{"compound": "α-quartz germania", "system": "Kᵢ", "method": "DD-RSH-CAM", "nearest-neighbor K-O distance (charge state +1) [Å]": 2.39, "nearest-neighbor K-O distance (charge state 0) [Å]": 2.40}